First-principles data

With HSE06, we obtain for HgRu₃SiGe (space group I4/mmm, #139) an electronic density of states near the Fermi level (within about 0.4 eV) of 0.389 states/eV per atom, a G_Hill of 78.46 GPa, a polycrystalline Young's modulus (Hill) of 210.2 GPa, an elastic stiffness coefficient c11 of 347.4 GPa, an elastic stiffness coefficient c12 of 210.3 GPa and an elastic stiffness coefficient c13 of 134.4 GPa.
With PBEsol, we obtain for Rh₂Zr₂ZnMg (space group Imma, #74) an electronic density of states near the Fermi level (within about 0.4 eV) of 0.611 states/eV per atom, a G_Hill of 57.74 GPa, a polycrystalline Young's modulus (Hill) of 149.9 GPa, a maximum phonon frequency at Γ (simulation cell) of 327.3 cm⁻¹, a mixing energy relative to MgZrRh and ZnZrRh in the P4/nmm structure of 4.808 meV atom⁻¹ and a νH of 0.298.
With PBEsol+D3(BJ), we obtain for Al3N2Sb (space group P3m1) (remark: doubtful) an electronic density of states near the Fermi level (within about 0.4 eV) of 0.207 states/eV per atom.
With AM05, we obtain for Ti₆Zr₃CN₂ (space group C2/m, #12) (+2.4% biaxial strain in the (001) plane) an electronic density of states near the Fermi level (within about 0.4 eV) of 0.741 states/eV per atom, an energy difference ΔE with respect to the unstrained lattice of 14.43 meV atom⁻¹ and an average in-plane stress (tensile positive) of 6.233 GPa.
With SCAN+rVV10, we obtain for In₅Tl₃S₄ (space group P3m1, #156) an electronic density of states near the Fermi level (within about 0.4 eV) of 0.198 states/eV per atom and a mixing energy relative to In₂S and Tl₂S in the P-3m1 structure of -10.97 meV atom⁻¹.
Calculations on RuTi2 (space group I4/mmm) with PBEsol (remark: doubtful: it relaxed to a cell whose proportions differ from the given one's by over 8%) yield an electronic density of states near the Fermi level (within about 0.4 eV) of 1.004 states/eV per atom and a maximum phonon frequency at Γ (simulation cell) of 335.0 cm⁻¹.
Calculations on Ga₂NiZr₆ (space group P-62m, #189) with HSE06 yield an electronic density of states near the Fermi level (within about 0.4 eV) of 0.836 states/eV per atom and a maximum phonon frequency at Γ (simulation cell) of 221.9 cm⁻¹.
Calculations on Bi₂Mn₂BaO (space group P4/mmm, #123) with AM05+U+SOC yield an electronic density of states near the Fermi level (within about 0.4 eV) of 0.447 states/eV per atom, a max. atomic spin moment ms of 4.172 μB and a largest orbital moment magnitude on any atom of 0.011 μB.
Calculations on CdNS₃ (space group R-3, #148) with vdW-DF-cx yield an electronic density of states near the Fermi level (within about 0.4 eV) of 0.168 states/eV per atom.
Calculations on In₇As₂Bi₅ (space group R3m, #160) with r²SCAN+D3(BJ)-ATM yield an electronic density of states near the Fermi level (within about 0.4 eV) of 0.093 states/eV per atom.
With r²SCAN, we obtain for Cu2In (space group C2/c) an electronic density of states near the Fermi level (within about 0.4 eV) of 0.271 states/eV per atom and a maximum phonon frequency at Γ (simulation cell) of 210.2 cm⁻¹.
Calculations on NbTa₂CN₂ (space group Imm2, #44) with rev-vdW-DF2 yield an electronic density of states near the Fermi level (within about 0.4 eV) of 0.252 states/eV per atom.